Simulation summary

We ran HSE on O vacancy near the amorphous HfO₂/amorphous In₃GaZn₂O₈ interface (site with 3 Ga and 1 Zn neighbors in amorphous In₃GaZn₂O₈, 5.0 Å away from interface 1) (remark: one site in one model; shallow levels aren't counted; the defect moves or rebonds away from this site; a lower structure may be missing) and found that its stable charge across the gap of amorphous In3GaZn2O8 is 2 e. When hydrogen interstitial close to the amorphous Al₂O₃/amorphous In₃GaZn₂O₈ interface (site in a-Al₂O₃ at 3.2 Å from interface no. 1, bound to 1 O in the +1 state and to 2 Al plus 1 Zn in the -1 state) is calculated with TASK (remark: one site in one model; shallow levels aren't counted), the stable charge across the gap of amorphous In3GaZn2O8 is 1 e.